Q: What does r2SCAN+U shifted to the HSE06 gap give for CoFeF5 [Immm]?
A: The lowest photon energy with direct absorption coefficient α_dir ≥ 1 μm⁻¹ is 3.68 eV, the theoretical optical absorption onset relative to E_g is 0.08 eV, the lowest photon energy with direct absorption coefficient α_dir ≥ 10 μm⁻¹ is 4.94 eV, the optical absorption coefficient for vertical transitions at a wavelength of 589 nm is 0.00 per μm and the theoretical maximum power conversion efficiency of a 0.5 μm thick solar cell from direct absorption is 0.3 %.